## Hf$_2$IrO$_8$W (space group Cmmm), neutral vacancy on the oxygen sublattice ($\mathrm{V_{O}}$) (next to 2 Hf and 1 Ir), supercell size: 24 atoms
DFT-r2SCAN results
remark: doubtful
net spin magnetization integrated over the cell: 2 Bohr magnetons

## BaO$_6$V$_2$ (space group P2$_1$/c), (010) surface plane, 10.6 Å thick layer
optPBE-vdW results
remark: doubtful: it includes the strain energy of another functional's geometry
surface energy per unit area: 0.68 J/m^2

## Al$_2$MnPd (space group P4/mmm)
DFT-r2SCAN results
lattice parameter a: 2.887 Å
cell parameter along the c axis: 6.738 Å

## Au3Cu (space group Pm-3m), (311) surface, 4.8 Å film
DFT-HSE06 results
calculated band-gap energy: 0.00 eV
observed: bulk Au3Cu (ordered L1_2, Pm-3m): band gap 0 eV (metallic, no gap)

## YFe4Sn6 (space group I-42m)
DFT-PBEsol results
formation energy from the elements: -0.21 eV atom⁻¹

## In$_2$MgSr$_2$ (space group P4/mbm), (100) surface plane, 15.8 Å thick layer
r2SCAN+D3(BJ) results
vacuum work function: 2.58 eV

## chalcopyrite CuGaS$_2$ (space group I-42d), gallium-site platinum ($\mathrm{Pt_{Ga}}$), 1-in-8 replacement
DFT-r2SCAN results
lattice parameter a: 5.315 Å
cell parameter along the c axis: 10.54 Å
avg. dopant–NN distance (4 neighbors): 2.342 Å
relative variation of the volume per atom: 0.122 %

## Ta$_2$V$_3$W (space group R-3m), neutral tantalum-on-vanadium antisite defect ($\mathrm{Ta_{V}}$), supercell size: 24 atoms
DFT-PBEsol results
electronic DOS in a window of about ±0.4 eV centered on the Fermi energy: 0.689 states/eV per atom

## CrF$_6$InSn (space group P3)
r2SCAN+rVV10 results
remark: doubtful
incompressibility: 27 GPa

## S$_7$TaTeW$_3$ (space group P3m1), neutral vacancy on the sulfur sublattice ($\mathrm{V_{S}}$) (site 7 of 7), 36-atom supercell, elemental reference states
r2SCAN+D3(BJ) results
defect formation enthalpy ΔH$_f$: 3.12 eV

## tetragonal O$_3$SrTi, titanium-site nickel ($\mathrm{Ni_{Ti}}$), 1-in-8 replacement
DFT-PBEsol results
ΔE$_{sub}$: 8.10 eV

## CoSnTi (space group Pnma), (100) surface plane, 12.4 Å thick layer
DFT (LDA) results
vacuum work function: 4.32 eV

## LiPd$_2$ (space group Fd-3m), neutral palladium-on-lithium antisite defect ($\mathrm{Pd_{Li}}$), supercell size: 24 atoms
DFT-r2SCAN results
electronic DOS in a window of about ±0.4 eV centered on the Fermi energy: 0.573 states/eV per atom

## CoCu$_2$ (space group P-6m2), (11-20) surface plane, 7.4 Å thick layer
r2SCAN+rVV10 results
electronic DOS in a window of about ±0.2 eV centered on the Fermi energy: 0.477 states/eV per atom
largest local spin magnetic moment μ$_{spin}$: 2.070 Bohr magnetons

## Fe$_{11}$Si$_5$ (space group Pm-3m)
PBEsol+DMFT results
largest paramagnetic-state d-shell local moment at long times: 2.373 Bohr magnetons
maximum instantaneous local moment of a d shell: 2.628 Bohr magnetons

## Ga$_2$MnS$_2$Se$_2$ (space group P1), neutral native sulfur interstitial ($\mathrm{S_{i}}$), supercell size: 35 atoms
r2SCAN+rVV10 results
net spin magnetization integrated over the cell: 25 Bohr magnetons
largest local spin magnetic moment μ$_{spin}$: 4.440 Bohr magnetons